Calculated properties

| Compound | Space group | Theory | Remark | Hole effective mass (harmonic mean over directions) [mₑ] |
|---|---|---|---|---|
| Hf3ZrO8 | P-43m | r2SCAN meta-GGA | doubtful | 1.185 |